Calculated properties

gamma-titanium monohydride (P4$_2$/mmc, tetragonal) (+3% biaxial strain parallel to (001)) was studied in PW91, where its density of states within about 0.2 eV of the Fermi energy equals 0.644 states/eV per atom, its ⟨v$_F$⟩ equals 2.442 10⁵ m/s and its average in-plane normal stress (+ tensile, − compressive) equals 4.661 GPa.